Simulation summary

With HSE06, we obtain for Mg2InN (space group P63/mmc) a computed E_gap of 0.0 eV.
With r2SCAN+U, we obtain for V16Ti7LuO32 (space group I-42m) a calculated density of 4.88 g/cm^3, an E_compound − E_competing phases of 13 meV per atom and a Fermi-level density of states of 0.16 per eV per atom.
Calculations on Sn4CaTe5 (space group I4/mmm) with an optimally tuned hybrid (PBE-based) yield a tuned percentage of short-range HF exchange of 40.3 % and a Wannier spread Ω of the orbital used for tuning of 2.89 Å².
With r2SCAN+rVV10, we obtain for Sn15CoTe16 (space group P1) a calculated density of 6.44 g/cm^3, an E_compound − E_competing phases of 38 meV per atom, an E_coh per atom of 3.27 eV/atom and a Fermi-level density of states of 0.12 per eV per atom.
Calculations on NbSe7F48 (space group R-3) with r²SCAN yield an E_form of -1.9 eV/atom.
With r²SCAN, we obtain for a (20-1)-oriented surface of BiCd4O10B3 (space group Cm) a semilocal EA of 3.10 eV and an ionisation energy I at the semilocal level of 5.83 eV.
With the study of a defect in HSE06 (in r2SCAN's lattice), we obtain for Cr on Sn's site in rutile SnO2 (space group P42/mnm) a donor level below the CBM (HSE06) of 2.38 eV, an acceptor transition level of the defect above the valence band maximum (HSE06) of 1.66 eV and a HSE06 depth of the defect's deepest level from the nearer band edge of 1.18 eV.
Calculations on the (101) surface of Pd8Si (space group I4/mmm) with r²SCAN yield a workfunction of 4.7 eV.
With r2SCAN+U, we obtain for CoLi4SbO6 (space group C2) a magnetic moment per atom of 0.0 μ_B/atom.
With r²SCAN, we obtain for orthorhombic dimolybdenum carbide an E_surf for the lowest-energy termination of the most easily formed face in the C-rich limit of 2.57 J/m² and a Φ (lowest-energy face, lowest-energy termination, C-rich limit) of 4.12 eV.
With r²SCAN, we obtain for SnRh4La2Sb3 (space group P4mm) (remark: the magnetic order is undecided) a largest local moment of 0.33 μB, a saturation magnetization of 0.04 T, an absolute value of the spin polarization at EF of 7 % and an energy change from FM to the most stable non-FM ordering of 1 meV per magnetic atom.
With r²SCAN, we obtain for the (10-10) surface of Hf2NiAl3 (space group P63/mmc) a workfunction of 3.9 eV.
Calculations on the (211) surface of Ni2B (space group I4/mcm) with the study of adsorption in HSE06+D4 (starting from r2SCAN's structures) yield an adsorption energy of carbon from HSE06 with the D4 dispersion correction of 2.11 eV, a CH3 adsorption energy (HSE06+D4) of 0.00 eV and an E_ads(C) − E_ads(CH3) (HSE06+D4) of 2.11 eV.
Calculations on GdScO3 (gadolinium scandate) (space group Ibca) with HSE06 yield a computed E_gap of 5.2 eV.
Calculations on Ti4TaC5 (space group I4/mmm) with r²SCAN yield a calculated density of 6.93 g/cm^3, an E_compound − E_competing phases of 14 meV per atom, an E_coh per atom of 7.44 eV/atom and a Fermi-level density of states of 0.19 per eV per atom.
With r2SCAN+rVV10, we obtain for MgLi4 (space group R-3m) a crystal elongation from the Wulff construction of 1, a particle flatness (Wulff model) of 1.069, an area fraction of the dominant facet family in the Wulff shape of 38 %, a Wulff-averaged surface energy of 0.60 J/m², a formation energy of a 5 nm nanoparticle of 0.089 eV/atom and an equilibrium morphology sphericity of 0.95.